Formula	Case	Functional	Remark	Result
Si vacancy near the interface of a HfO₂/SiO₂ stack on Si(110)	0.8 Å into the Si from interface 1, the upper (110) face of Si against SiO2, at a site bonded to 1 O + 3 Si	HISS	one site in one model; a metastable level in HSE06; includes a wider rearrangement of the stack; the same calculation in HSE06 missed its lab check	thermodynamic charge-state transition energy (+1/0) from the top of the silicon valence band 0.07 eV
interstitial H near the interface of nitrided SiO2 on Si(110)	0.5 Å inside a-SiO₂ from interface 1, coordinated by 1 N (q = +1) or 1 Si (q = -1)	HISS	one site in one model; one charge is only metastable; the H stays a proton, with its electrons on the stack's own atoms; the same calculation in HSE06 missed its lab check	thermodynamic charge-state transition energy (+1/0) from the top of the silicon valence band 1.82 eV
interstitial Si near the interface of Si4O5N2 on Si(001)	4.4 Å into the amorphous Si4O5N2 from interface 1, bonded to 1 N + 1 O at charge +2, bonded to 1 H + 1 N + 1 O + 1 Si at charge 0	TASK	one site in one model; one charge is only metastable; the defect moves or rebonds away from this site; the same calculation in HSE06 missed its lab check	thermodynamic charge-state transition energy (+2/0) from the top of the silicon valence band -1.75 eV; thermodynamic charge-state transition energy (+1/0) from the top of the silicon valence band -2.94 eV
H_i near the interfaces of ZrO₂ with a SiO₂ interlayer on Si(001)	0.3 Å into the a-SiO₂ layer from interface 4 with the lower (001) face of Si, bonds to 1 O when charged +1, to 1 Si when charged -1	HSE06 hybrid DFT	one site in one model; its depth differs with its charge; this method missed its lab check	thermodynamic charge-state transition energy (+1/-1) from the top of the silicon valence band 0.52 eV; (+1/-1) charge transition level below the CBM of Si 0.60 eV; thermodynamic charge-state transition energy (+1/-1) measured from the valence band top of amorphous ZrO₂ 3.82 eV; CTL (+1/-1) depth below the a-ZrO₂ CBM 1.24 eV; thermodynamic charge-state transition energy (+1/-1) measured from the valence band top of amorphous SiO₂ 4.29 eV; CTL (+1/-1) depth below the a-SiO₂ CBM 3.18 eV
O vacancy near the interface of Hf₀.₅Zr₀.₅O₂/SiO₂ on Si(001)	lower Si(001)/a-SiO₂ interface (interface 4), 2.2 Å into the a-SiO₂, site bonded to 2 Si	HISS	one site in one model; one charge is only metastable; the same calculation in HSE06 missed its lab check	thermodynamic charge-state transition energy (+1/0) from the top of the silicon valence band -0.13 eV
near-interface H interstitial in Al₂O₃/Si(001)	0.1 Å into the Si from interface 1, the upper (001) face of Si against Al2O3, bonded to 1 O at charge +1, bonded to 1 Si at charge -1	TASK	one site in one model; the same calculation in HSE06 missed its lab check	thermodynamic charge-state transition energy (+1/0) from the top of the silicon valence band 0.23 eV; thermodynamic charge-state transition energy (0/-1) from the top of the silicon valence band 0.45 eV
P on Si's site with added H near the interface of Si3N4 on Si(001)	9.3 Å into the Si from interface 1	HSE06 hybrid DFT	one site in one model; the passivant doesn't stay bonded at the defect; its depth differs with its charge; this method missed its lab check	thermodynamic charge-state transition energy (+1/0) from the top of the silicon valence band 0.29 eV
substitutional N on the Si site near the Si(001) surface covered with HfO₂	1.8 Å inside the Si from interface 1, where its top (001) surface meets HfO₂	r2SCAN meta-GGA	one site in one model; a metastable level in HSE06; includes a wider rearrangement of the stack; its rebonding leaves an atom further out short of a bond; the same calculation in HSE06 missed its lab check	thermodynamic charge-state transition energy (-2/-3) from the top of the silicon valence band 0.62 eV